compound & symmetry & case & method & reciprocal of the direction-averaged inverse hole effective mass [m₀] \\
\hline
SnZrSSe$_{3}$ & P3m1 & -1.2% (0001) biaxial strain & DFT (PBEsol) & 0.328 \\
Zn$_{2}$CaS$_{2}$Se & P3m1 & - & DFT (PBEsol) & 0.460 \\